Computed values

Fe3TlS3 (P63/m)
functional: GGA-PBE
DOS near EF (about ±0.4 eV): 0.523 states/eV per atom
spin polarization around the Fermi energy: 8.61 %
maximum atom-resolved spin moment: 1.974 μ_B